Q: What does DFT-PBEsol give for NaTl-type lithium aluminide (+1.5% uniaxial strain along [111])?
A: The calculated band gap is 0.00 eV.
When unstrained LiAl (NaTl type, Fd-3m) is measured, the band gap is 0 eV (metallic, no gap).